Compound & Symmetry & Functional & Excess enthalpy over a mechanical mixture of F-43m ZnSe and F-43m CdSe [meV per atom] \\
\hline
Zn$_{3}$CdSe$_{4}$ & P-43m, No. 215 & DFT-LDA & 12.34 \\